Compound, Case, Method, Remark, "Adsorption energy of the intact molecule, negative when bound [eV]"
a-TiO2 with an OH site density of 4.1 sites/nm², "bis(ethylcyclopentadienyl)ruthenium adsorbed on a full inhibitor layer of butanethiol (bound by BuSH + OH* → C4H9S* + H2O; 2.7 per nm²), less one molecule per cell,, lateral cell area: 1.46 nm²", optB88-vdW//r2SCAN+rVV10, not checked against measurements; one patch of a glass that a learned potential made, -1.09
"AlN(0001) with a mixed 3:1 NH2:NH3 termination, one group on every top Al atom", "dimethylbis(methylcyclopentadienyl)hafnium adsorbed, lateral cell area: 1.00 nm²", HSE06-D3(BJ)//r2SCAN+rVV10, not checked against measurements; the polar slab has an unscreened field, -0.80